{"formula": "W10ScY", "sg": "#12", "xc": "r2SCAN", "mean distance from Sc to its 14 nearest neighbours [Å]": 2.983, "mean distance from Y to its 14 nearest neighbours [Å]": 3.003}